Ti₂NbRu₃ (space group P4/mmm), (101) surface, 8.7 Å thick / PBEsol / γ_surf: 2.98 J m⁻²
Be₃CuS₄ (space group P4̄3m) / PBEsol / mean atomic volume: 14.9 Å^3/atom
Zr2TaSe6, neutral Ta-on-Zr antisite in a sheet, 36-atom cell / PBEsol / work function φ: 5.06 eV
Sc₃Pt₂Au (space group P4/mmm), neutral Sc-site vacancy (VSc) (8-fold site), 24-atom supercell, referenced to the pure elements / PBEsol (remark: doubtful) / defect formation energy: 2.90 eV
magnesium tetraphosphide (MgP₄) (space group P1̄), Te-on-P substitution (TeP) (4-fold site), 1 in every 24 substituted / r2SCAN / substitution energy: 1.33 eV
Sr₃YIr₈ (space group Cm), neutral He interstitial (Heᵢ), 36-atom supercell, referenced to the pure elements / r2SCAN / defect formation energy: 2.51 eV
ScCuSnS₃ (space group Cmc2₁) / r2SCAN / electron band mass: 0.75 m_e
KGa₃ (space group F222), neutral K-site vacancy (VK) (16-fold site), potassium-rich, 24 atoms/cell / PET-OMat-S+D3(BJ) (machine-learned potential) / defect formation energy: 1.00 eV
Nb₅Se₄ (space group I4/m), Co-on-Nb substitution (CoNb) (12-fold site), 1 in every 15 substituted / r²SCAN+rVV10 / substitution energy: 1.16 eV
Ni3AuO (space group Pm-3m), neutral Ni-on-Au antisite, 35-atom cell / r2SCAN / mean density of states in a window of roughly ±0.4 eV centred on EF: 0.904 states/eV per atom / DOS spin polarization near EF: -16.41 % / net magnetic moment of the simulation cell (spin only): 3.162 μ_B / largest local spin magnetic moment μ_spin: 0.975 μ_B
CsNbP₂O₈ (space group C2/m), neutral H interstitial (Hᵢ), 36-atom supercell, referenced to the pure elements / r2SCAN / defect formation energy: 0.73 eV
Sc₂IrInO₈ (space group Cmmm), neutral O-site vacancy (VO) (next to 1 In and 2 Sc), 24-atom supercell, referenced to the pure elements / PBEsol / defect formation energy: 1.21 eV
Ag2ZnAsSe2S2 (space group C2) / LDA (remark: doubtful: it includes the strain energy of another functional's geometry) / formation energy referenced to the I4̄ phases of Ag₂ZnAsS₄ and Ag₂ZnAsSe₄: 2.952 meV per atom
In2Ga4AsSb5 (space group P3m1), Bi substituting for Sb (site 3 of 5), 1 in 15 / PET-OMat-S (machine-learned potential) / substitution energy: 0.45 eV
Sc₂NiAl (space group P4/mmm), (110) surface, 4.5 Å thick / HSEsol / work function φ: 3.53 eV
ZrMn6GaSn5 (space group P-6m2), neutral Sn vacancy (site 1 of 4), 39-atom cell / BEEF-vdW / mean density of states in a window of roughly ±0.4 eV centred on EF: 0.853 states/eV per atom / DOS spin polarization near EF: -22.55 % / largest local spin magnetic moment μ_spin: 2.893 μ_B
Mg₂GaIn₃O₈ (space group R3m) / PBEsol / direction-averaged hole mass mh (harmonic mean): 1.350 m_e / median of the energy distribution of optical transitions: 8.034 eV
Ca2Cu3InGa4 (space group P-4m2), neutral In-on-Ca antisite, 30-atom cell / vdW-DF2 / mean density of states in a window of roughly ±0.4 eV centred on EF: 0.422 states/eV per atom
TiCu2Ga (space group Fm-3m), (110) surface, 8.4 Å film / LDA / work function φ: 4.87 eV
CoNiAs (space group Pnma) / v2-sregTM / mean density of states in a window of roughly ±0.4 eV centred on EF: 0.606 states/eV per atom
Ca₂Pd₂Ag (space group C2/m), Cd-on-Ag substitution (CdAg), 1 in every 6 substituted / vdW-DF2 (remark: doubtful: it includes the strain energy of another functional's geometry) / substitution energy: -0.23 eV
TaNbFe6 (space group P4/mmm) / PBEsol / mean density of states in a window of roughly ±0.4 eV centred on EF: 1.216 states/eV per atom / DOS spin polarization near EF: -32.83 % / largest local spin magnetic moment μ_spin: 1.026 μ_B / E_MCA (positive: easy axis, negative: easy plane): -0.016 meV per atom / volumetric magnetocrystalline anisotropy Kmc (positive for easy axis, negative for easy plane): -0.217 MJ/m³ / mL (most magnetic element): 0.044 μ_B
Mn₂IrNi₃Ga₂ (space group P4̄m2) / r2SCAN / mean density of states in a window of roughly ±0.4 eV centred on EF: 0.367 states/eV per atom / DOS spin polarization near EF: -6.31 % / largest local spin magnetic moment μ_spin: 3.709 μ_B
Sn₂Ge₂STe₃ (space group R3m), neutral Sn-site vacancy (VSn) (3-fold site), 32-atom supercell, referenced to the pure elements / r²SCAN+rVV10 (remark: doubtful) / defect formation energy: 0.49 eV